Calculated properties

With r²SCAN+rVV10, we obtain for Si-for-Hf substitution at the (010)-plane 180° ferroelectric domain wall in o-phase (Pca2_1) HfO₂ (tetragonal pattern not reversed, polar layers in register, biaxially strained -2% across the polar axis, charge 0, defect at (0, 0, 0) of the non-polar parent's unit cell, 52 Å² of wall per defect, wall moves with O kept in its cation tetrahedron) (remark: not checked against measurements) an Eb of the pristine domain wall (same wall area) of 0.163 eV.
With PBEsol on r²SCAN+rVV10 geometries, we obtain for yttrium replacing hafnium paired with a vacancy of oxygen at the 180-degree domain wall on (110) in polar orthorhombic (Pca21) Hf₀.₅Zr₀.₅O₂ (tetragonal pattern flipped across the wall, polar layers aligned, layered cation order alternating along c, q = +1, sites (0, 0, 0) and (0.25, -0.25, 0.25) in the non-polar parent cell, 3-coordinated O site, 74 Å² of wall per defect, O passing through the cation plane as the wall moves) (remark: not checked against measurements; depends on the cell's width) an Eb of the pristine domain wall (same wall area) of 0.256 eV.